DFT results

Calculations on SrLa2Nb2WO12 (space group C2/c) with r2SCAN yield a formation energy per atom of -3.24 eV atom⁻¹. Calculations on HfZrO4 (space group P2/c) with r2SCAN yield a crystallographic density D_x of 7.47 g/cc, an energy relative to the most stable decomposition products of 34 meV per atom and an E_coh of 7.64 eV atom⁻¹. With Boltzmann equation in the hybrid HSE06, we obtain for BaLaY3Si3O13 (space group P63) (temperature: 300) a direction-averaged lattice thermal conductivity κ_lat at 300 K from the HSE06 phonon BTE of 1.65 W/(m·K), a lattice contribution to the thermal conductivity at 300 K, minimized over direction (Boltzmann equation, HSE06 hybrid functional) of 1.47 W/(m·K), a lattice thermal conductivity anisotropy ratio κ_max/κ_min at 300 K (BTE, HSE06) of 1.18, an average frequency-normalised phonon broadening at 300 K at the HSE06 level of 3.3 % and a relative coherence contribution to the lattice thermal conductivity at 300 K (BTE, HSE06) of 31.53 %. With r²SCAN+U, we obtain for LiBaAlV2Si3O12 (space group P21) a B_0 of 102 GPa. With r²SCAN+rVV10, we obtain for RhSiSe (space group Pbca) a shear modulus G of 82 GPa and a Young's modulus of 206 GPa. Calculations on MnTaNbO6 (space group P21212) with r²SCAN+U yield a max. atomic moment of 4.22 Bohr magnetons, a magnetization of 0.00 T and a ferromagnetic stabilization energy relative to the lowest competing magnetic order of -2 meV per magnetic atom. Calculations on BaNd2CuO5 (space group Pnma) with r²SCAN+U (remark: 4f levels left out) yield a calculated lowest direct bandgap of 2.12 eV. With r2SCAN, we obtain for half-Heusler lithium zinc phosphide a crystallographic density D_x of 3.69 g/cc, an energy relative to the most stable decomposition products of -132 meV per atom and an E_coh of 2.80 eV atom⁻¹. With r2SCAN, we obtain for lithium niobate-type magnesium titanium trioxide a crystallographic density D_x of 3.92 g/cc, an energy relative to the most stable decomposition products of 21 meV per atom and an E_coh of 6.20 eV atom⁻¹. In experiments on MgTiO3 (R-3), the density is 3.91 g/cm³ (298 K). With r2SCAN, we obtain for Ga6GeAs4Te5 (space group Imm2) a calculated E_gap of 0.49 eV. Calculations on RbIrTaO6 (space group P4122) with r2SCAN yield a net magnetization of 0.00 μ_B/atom. With r²SCAN+rVV10, we obtain for (H3O)NO3 (space group Pna21) a crystallographic density D_x of 1.94 g/cc, an energy relative to the most stable decomposition products of -13 meV per atom and an E_coh of 3.64 eV atom⁻¹. Experimentally, it has a density of 1.764 g/cm³ (solid, 194 K).